Task: estimate the r²SCAN+D4 result for 2H-molybdenum disulfide (P6₃/mmc).
Answer: ΔH_f -1.0 eV/atom
Experimentally, it has a formation enthalpy of -276.1 kJ/mol (single crystal, 298 K).